We ran PBE0-D3(BJ)//ωB97X-D3(BJ) on the ligand-exchange reaction SiH<sub>2</sub>(CH<sub>3</sub>)[N(CH<sub>3</sub>)<sub>2</sub>] + BH<sub>3</sub> → SiH<sub>3</sub>N(CH<sub>3</sub>)<sub>2</sub> + BH<sub>2</sub>CH<sub>3</sub> in the gas phase (remark: not checked against measurements) and found that its activation enthalpy ΔH‡ at 298 K for the singlet pathway from isolated reactants is 7.9 kJ/mol. When a Ga atom (neighbours O at 1.82, 1.84 and 1.87 Å; H at 1.53 Å; nearest metal Ga at 3.05 Å; 1.53 Å from the defect) at an O vacancy holding one H (charge -1; as H on metal; the missing O was bonded to 3 Ga; nearest metals Ga at 1.9 Å, Ga at 1.9 Å, Ga at 2.0 Å, Ga at 2.6 Å and Ga at 3.2 Å) in Ga<sub>2</sub>O<sub>3</sub> in the amorphous phase is calculated with DFT-r2SCAN (remark: not checked against measurements; a learned potential made the glass; metals trap two of the electrons; without the cell's charged background, about 0.2 eV higher per unit of positive charge; with the core hole its sign may differ), the Ga 1s binding energy shift without final-state effects, relative to the Ga average in the defect-free film is 0.17 eV and the defect-induced initial-state shift in the Ga 1s binding energy of the same atom is 0.02 eV. When gallium vacancy in the vicinity of the interface between a pseudomorphic Al<sub>0.25</sub>Ga<sub>0.75</sub>N layer and GaN(0001) (3.5 Å into the Al<sub>0.25</sub>Ga<sub>0.75</sub>N from interface 2, the N-face (000-1) of GaN against Al<sub>0.25</sub>Ga<sub>0.75</sub>N, site bonded to 4 N) is calculated with TASK (remark: one site in one model; a metastable level in HSE06; the defect moves or rebonds away from this site; includes a wider rearrangement of the stack; the same calculation in HSE06 missed its lab check), the +3/+2 trap level above the GaN valence band edge is 0.43 eV. We ran HSE06 on r2SCAN geometries on an H atom (of a hydroxyl; nearest O at 0.993 and 1.61 Å; its O has Ga at 1.87 Å (which has 4 O), Ga at 2.26 Å (5 O), In at 2.32 Å (6 O)) at interstitial H (charge +1; as a hydroxyl; nearest metals Zn at 2.3 Å, Zn at 2.4 Å, Ga at 2.4 Å, Ga at 2.5 Å and In at 3.0 Å) in amorphous multicomponent oxide with In, Ga and Zn cations in a mole ratio of 2:3:1 (remark: such values missed their lab check, which had only other elements; a learned potential made the glass) and found that its quadrupolar coupling C_Q(²H) is 0.200 MHz and its electric-field-gradient (EFG) asymmetry η is 0.06. We ran PBEsol + Landauer transport on Ta-doped Σ27 (115)[1-10] symmetric tilt grain boundary in fcc Cu (substitutional at Cu site, 1.0 solute atoms/nm²) (remark: the same calculation in r2SCAN missed its lab check on pure metals' clean boundaries; may depend on the cell's size; may not be converged; the boundary changed form in its last relaxation) and found that its solute contribution to the specific grain boundary resistance is 0.22 fΩ m², its Sharvin-corrected specific resistance is 0.342 fΩ m², its average electron reflection coefficient is 27.9 % and its Landauer conductance divided by cross-sectional area is 0.8168 ×10¹⁵ S/m². We ran DFT-r2SCAN on a nearest-neighbor O<sub>As</sub>–Zn<sub>Ga</sub> pair in zinc-blende gallium arsenide (charge 0, C3v symmetry, atom: the defect's O, with 3 Ga as neighbours) and found that its on-site force constant along the stiffest axis (all other atoms fixed) is 8.53 eV/Å², its on-site IFC (intermediate axis, other atoms fixed) is 8.51 eV/Å² and its minimum principal value of the onsite force-constant tensor Φ<sub>ii</sub> (all other atoms clamped) is 3.79 eV/Å². We ran r2SCAN ΔSCF on r2SCAN+rVV10 geometries on a C atom (bonded to H and 2 C) of intact adsorbed hexafluoroacetylacetone (enol) on TiN(111) slab capped by a complete layer of NH in place of the next N plane (coverage 1.08 × 10¹⁴ cm⁻²) (remark: not checked against measurements; an idealized termination; a bond of the surface opens) and found that its core-level C 1s binding-energy shift (relative to C bonded to H and 2 C in gaseous Hhfac, after adding the adsorbate-free surface's work function) is -4.36 eV, its initial-state part of the C 1s shift (relative to C bonded to H and 2 C in gaseous Hhfac, after adding the adsorbate-free surface's work function) is -2.36 eV and its final-state (screening) part of the C 1s shift (relative to C bonded to H and 2 C in gaseous Hhfac, after adding the adsorbate-free surface's work function) is -2.00 eV. When the P<sub>Si</sub> defect in hafnon (hafnium silicate) (charge -1, atom: P with 3 O at 1.57 to 1.59 Å and 1 Si at 2.31 Å, part of the defect) is calculated with HSE06 ΔSCF on r2SCAN geometries (remark: such values missed their lab check, which had only other elements), the P 2p core-level shift with respect to P_Si in the +1 charge state is -2.77 eV. When NH<sub>3</sub>* → NH<sub>2</sub>* + H* on Mo(110) already carrying 3.6 × 10¹⁴ PF<sub>3</sub>/cm² (supercell area of 1.12 nm²) is calculated with harmonic transition-state theory on r2SCAN+rVV10//rev-vdW-DF2 (remark: the same calculation in rev-vdW-DF2 missed its lab check on clean surfaces' barriers; any barrier to entering the layer is left out), the log10 of the reactive sticking coefficient at 300 °C, neglecting site blocking by the layer is 0.0. When a nearest-neighbor La<sub>Hf</sub>–H<sub>i</sub> pair in baddeleyite-type hafnium oxide (q = 0) is calculated with DFT-r2SCAN, the Bader charge on a single O atom at 1.3 Å from the defect centre is -1.34 e, the Bader charge on a single O atom at 2.0 Å from the defect centre is -1.34 e, the Bader charge on a single O atom at 2.2 Å from the defect centre is -1.29 e, the Bader charge on a single O atom at 2.3 Å from the defect centre is -1.35 e, the Bader charge on a single O atom at 2.6 Å from the defect centre is -1.32 e and the Bader charge on a single Hf atom at 2.6 Å from the defect centre is 2.62 e. When a nearest-neighbor Hf<sub>La</sub>–V<sub>O</sub> pair in A-type lanthanum oxide (charge 0, spin 1/2, on the O site with 4 La at a mean 2.39 Å, about Cs symmetry, nucleus: La with 7 O at 2.36 to 2.69 Å, 3.9 Å from the atom with the most spin, mean of 2 alike) is calculated with PBEsol on HSE06 geometries (remark: hardly checked against measurements for such a metal; this charge is never the stable one; the orbital term is left out, and may be large; the isotropic part lacks core polarization), the A<sub>iso</sub>(¹³⁹La) is 6.61 MHz and the anisotropic HF constant b of ¹³⁹La (defined by A∥ = a + 2b) is 0.43 MHz. When the S<sub>O</sub> defect in ordered Hf<sub>0.5</sub>Zr<sub>0.5</sub>O<sub>2</sub> (Pc) (ferroelectric orthorhombic phase with alternating (001) planes of Hf and Zr, q = +3, S = 1/2, at the O site neighboring 2 Hf and 1 Zr at 2.11 Å on average, near-C1 symmetry) is calculated with DD-PBE0 on HSE06 geometries (remark: this charge is never the stable one), the spin population summed over all Hf atoms is 0.09 electrons, the spin population summed over all O atoms is 0.46 electrons, the spin population summed over all S atoms is 0.44 electrons and the spin population summed over all Zr atoms is 0.02 electrons. We ran DFT-r2SCAN on HfN (hafnium nitride) (Fm-3m) (stretched along [110], otherwise unconstrained) (remark: past the first instability in r2SCAN) and found that its volumetric strain at a tensile strain of 35% is 19.9 %, its volumetric strain at a tensile strain of 37.5% is 22.0 %, its volumetric strain at a tensile strain of 40% is 24.1 %, its volumetric strain at a tensile strain of 42.5% is 26.4 % and its volumetric strain at a tensile strain of 45% is 28.6 %. We ran LAK on r2SCAN geometries on an O atom (bonded to 1 Ga and 2 Zn; 3.07 Å from the defect) at an O vacancy (charge +2; the missing O was bonded to 4 Zn; nearest metals Zn at 2.1 Å, Zn at 2.4 Å, Zn at 2.6 Å, Zn at 3.0 Å and Ga at 3.2 Å) in amorphous Ga-Zn-O with Ga:Zn = 1:5 (remark: such values missed their lab check; a learned potential made the glass; includes a lasting rearrangement of the glass) and found that its ¹⁷O quadrupole coupling constant (C_Q) is 2.44 MHz. We ran ωB97M-V//ωB97X-D3(BJ) on the gas-phase formation of AlClI<sub>2</sub> and CH<sub>4</sub> from Al(CH<sub>3</sub>)ClI and HI by protonolysis (remark: this method missed its lab check on activation energies) and found that its activation enthalpy ΔH‡ at 298 K for the singlet pathway from isolated reactants is 28.0 kJ/mol. When an O vacancy near the interface of amorphous Al<sub>2</sub>O<sub>3</sub> on cubic bixbyite In<sub>2</sub>O<sub>3</sub>(001) (site in the amorphous Al<sub>2</sub>O<sub>3</sub> film, 1.1 Å off interface 2, bonds to 3 aluminum and 1 indium) is calculated with TASK (remark: one site in one model; one charge is only metastable; a charge may be bound only by the small cell; the same calculation in HSE06 missed its lab check), the ε(+1/0) − E<sub>VBM</sub> of bixbyite In<sub>2</sub>O<sub>3</sub> is 2.82 eV. When the reaction Rh(hfac)(CO)2* + O* → Rh(CO)2* + CF3C(O)2CHC(CF3)O* on Rh(100) (hfac: hexafluoroacetylacetonate) is calculated with r2SCAN+rVV10//rev-vdW-DF2 (remark: the same calculation in rev-vdW-DF2 missed its lab check; only an estimate, as no saddle converged), the E<sub>TS</sub> − E<sub>IS</sub>, with the reactants adsorbed separately as the initial state is 1.37 eV. We ran PBEsol on HSE06 geometries on Mn on Sn's site in rutile SnO2 (P42/mnm) (charge -1, spin 2, about C2h symmetry, nucleus: Mn with 6 O at 1.95 to 2.12 Å, part of the defect and with the most spin) and found that its spin-up minus spin-down electron count in the atom's Voronoi cell is 3.567 electrons. We ran HSE06 ΔSCF on r2SCAN+rVV10 geometries on a Zr atom (in C4H12N2Zr; bonded to 2 N, and to 4 O of the surface) of the adsorbed product of the step O-H* + O-Zr(NMe2)3* → (O)2Zr(NMe2)2* + HNMe2 (earlier: Zr(NMe2)4 binds at O-H and loses NMe2 as HNMe2) on OH-terminated m-ZrO<sub>2</sub>(-111) (4.5 bridging OH nm⁻²) (coverage 0.75 × 10¹⁴ cm⁻²) (remark: not checked against measurements; the product may have lower forms; less sure for a transition metal in a compound) and found that its core-level Zr 3d5/2 binding-energy shift relative to Zr bonded to 4 N in gaseous Zr(NMe2)4 is -0.08 eV. When an O atom (bonded to 4 Zn; 3.55 Å from the defect) at an O vacancy with one H 2.7 Å away (charge -1; as H on metal; the missing O was bonded to 4 Zn; the metals nearest to the vacant site are Zn at 1.6 Å, Zn at 1.7 Å, Zn at 1.7 Å, Zn at 2.8 Å and Zn at 3.1 Å) in amorphous In-Zn-O with In:Zn = 1:5 is calculated with DFT-r2SCAN (remark: such values missed their lab check; a learned potential made the glass; metals trap two of the electrons, and in HSE06 such forms are almost never as stable as charge +1), the ¹⁷O quadrupole coupling constant (C_Q) is 1.30 MHz and the electric-field-gradient (EFG) asymmetry η is 0.79. We ran CCSD(T)//ωB97X-D3(BJ) on gaseous Fe(allyl)2 (name: bis(allyl)iron) (remark: not checked against measurements) and found that its IE_v is 7.17 eV and its AIE (cation rearranges) is 6.68 eV. When (001)-oriented polar orthorhombic Hf<sub>0.5</sub>Zr<sub>0.5</sub>O<sub>2</sub> (space group Pca2_1) between short-circuited titanium-terminated TiN(111) electrodes (8 cation planes thick, ordered alloy, rock-salt TiN strained to fit the film, abrupt single-domain model, polarization counted from cubic fluorite, with 1 O added for each outermost cation at its top interface, polarized away from the top interface) is calculated with TASK on r2SCAN+rVV10 geometries (remark: the same calculation in HSE06 missed its lab check; the film became distorted at an interface), the n-type SBH (polarization into the interface) is 0.52 eV. We ran scalar-relativistic CCSD(T) on a pair of neutral Cr and Y atoms in vacuum (head-on impact, CM-frame energies, lowest electronic state obtained) (remark: not checked against measurements; a point of its curve is missing) and found that its minimum interatomic separation R<sub>min</sub> in a collision at 10 eV is 1.488 Å. When a freestanding 0.45 nm thick membrane with (10-11) surface orientation, made of Ti (titanium) (P6<sub>3</sub>/mmc) (conduction along [11-2-3] at 300 K, 4 layers of atoms, each face ending in Ti and cut 0.37 Å above the layer beneath) is calculated with DFT-r2SCAN (remark: not checked against measurements; magnetic here, unlike the bulk, perhaps spuriously; very sensitive to the Fermi level), the width-normalized ballistic conductance at ΔE<sub>F</sub> = -0.2 eV is 1.87 G₀/nm, the width-normalized ballistic conductance at ΔE<sub>F</sub> = -0.1 eV is 0.979 G₀/nm, the width-normalized ballistic conductance at ΔE<sub>F</sub> = +0.1 eV is 1.18 G₀/nm and the width-normalized ballistic conductance at ΔE<sub>F</sub> = +0.2 eV is 3.26 G₀/nm.